First-principles data

With r²SCAN+rVV10, we obtain for SnPbCa2Te4 (#123) a nearest-neighbour Sn–Te distance of 3.16 Å, a nearest-neighbour Ca–Te distance of 3.19 Å and a nearest-neighbour Pb–Te distance of 3.19 Å.
With r²SCAN+rVV10, we obtain for AcCaTlCl6 (#163) a 3p-projected electron count per Cl site in the occupied bands of 5.5 and an occupied Cl 3p band center relative to the valence band maximum of -1.79 eV.
With r2SCAN, we obtain for Al3GaZn4Sr2 (#115) a shear elastic modulus of 35.1 GPa, an elastic modulus of 87.7 GPa, a ν of 0.25, a volumetric mass density of 4.75 g/cm^3, a hydrostatic bulk modulus of 58.2 GPa and a universal anisotropy index A^U of 0.30.
Calculations on C16H28N10O10Zn (#2) with r²SCAN+rVV10 shifted to the HSE06 gap yield a threshold energy for direct absorption of 1 per micrometer of 5.20 eV, a computed energy difference ΔE (absorption onset minus band gap) of 0.19 eV, a threshold energy for direct absorption of 10 per micrometer of 5.82 eV, an α_dir(589 nm) of 0.00 per μm and a limiting efficiency of a 0.5-micrometre-thick solar cell based on the direct absorption spectrum of 0.0 %.
Calculations on Sr2MnInS5 (Cmc21) with r2SCAN yield a total magnetic moment per atom of 0.00 Bohr magnetons per atom.
Calculations on Ga3Zn3Hf2 (#47) with r2SCAN yield an unscreened free-carrier plasma energy ħω_p of 5.66 eV, a minimum unscreened plasma energy over polarizations of 5.51 eV, a first (lowest) plasmon energy of 15.90 eV, a solar absorptivity of the opaque material of 45 %, a light transmittance τ_v of a 10 nm layer of 16 % and a hyperbolic window width of 0.00 eV.
Calculations on TaSb3O8 (#1) with r2SCAN yield an average atomic basin volume of tantalum from Bader analysis of 9.0 Å^3, an average atomic basin volume of antimony from Bader analysis of 15.1 Å^3 and an average atomic basin volume of oxygen from Bader analysis of 13.2 Å^3.
Calculations on C8H12CuN6O4 (#2) with r²SCAN+rVV10 yield a V_zz(Cu) of -7.53 ×10²¹ V/m², a (V_xx − V_yy)/V_zz at the Cu site of 0.54, an abs(C_Q) for Cu of 40.1 MHz and a highest Cu NQR frequency of 21.0 MHz.
Calculations on AmCrBa2O6 (#225) with r²SCAN+U yield an average Bader charge of Ba of 1.58 e, an average Bader charge of Cr of 1.88 e, an average Bader charge of Am of 2.39 e and an average Bader charge of O of -1.24 e.
Calculations on C14H22O2 (#4) with r²SCAN+rVV10 yield an electron DOS effective mass of 8.8 m_0, an effective density of states at the conduction band edge at 300 K of 6.6e+20 cm^-3, an energy of the next conduction band above the lowest one of 0.11 eV, a m*_DOS,h of 22 m_0, a hole effective density of states (Nv) at 300 K of 2.6e+21 cm^-3 and a VB1–VB2 splitting of 0.00 eV.
Calculations on Fr2Co3S4 (Ibam) with r²SCAN+rVV10 yield a heat of formation of -0.82 eV atom⁻¹.
Calculations on In2AuHf (#123) with r2SCAN yield a computed band gap with SOC of 0.00 eV.